Computed values

Ruddlesden-Popper Ba2ZrO4, Cs substituting for Ba, 1 in every 10 substituted / BLYP / maximum local spin moment 0.151 μ_B